formula; system; theory; remark; ΔEB(Zn 1s, initial state) with respect to the pristine-film Zn average [eV]; defect-induced initial-state shift in the Zn 1s binding energy of the same atom [eV]
low-density amorphous structure of InGaZnO4 at 5.53 grams per cubic centimetre; "Zn atom (neighbours O at 1.89, 1.93, 1.94 and 2.19 Å; nearest metal Ga at 2.77 Å; 2.83 Å from the defect) at an O vacancy (charge +2; the missing O was bonded to 1 In, 2 Ga and 1 Zn; nearest metals Ga at 2.1 Å, Ga at 2.2 Å, In at 2.5 Å, Zn at 2.8 Å and Ga at 3.7 Å)"; r²SCAN; "not checked against measurements; a learned potential made the glass; without the cell's charged background, about 0.2 eV higher per unit of positive charge; with the core hole its sign may differ"; 0.59; 0.44